First-principles data

| crystal | symmetry | functional | VB-edge spin splitting Δv from HSE06 [meV] | VBM Rashba splitting coefficient calculated with HSE06 [eV Å] | spin splitting at the bottom of the conduction band with the HSE06 hybrid functional [meV] | HSE06 conduction-band-edge Rashba constant [eV Å] | valley splitting at the valence band maximum (HSE06) [meV] |
|---|---|---|---|---|---|---|---|
| Cs2NiSb2 | Cmcm | HSE06 with spin-orbit coupling | 0.000 | 0.00 | 0.000 | 0.00 | 0.000 |